Computed values

* Ti7C2N5 (C2/m, #12), ordering with C2/m symmetry, 48% of pairs unlike: SevenNet-0 (machine-learned potential) total energy minus that of the C2/m configuration in which 52% of pairs are unlike 3.726 meV/atom